r2SCAN+rVV10 run on AlN(0001) with 75% F coverage relative to the top-layer Al sites, surface Al atom (bonded to 3 N and F; 1.8 Å below the adsorbate-free surface's top heavy atom) beside reacted SiH2Cl2 (split into ClH2Si (on Al and F) and Cl (on Al)), coverage 1.00 × 10¹⁴ cm⁻² (remark: the slab has an unscreened polarization field; other products may be lower) finished: d_min(Al–N) = 1.87 Å, distance from Al to its farthest bonded N neighbor = 1.91 Å, d(Al–F) = 1.92 Å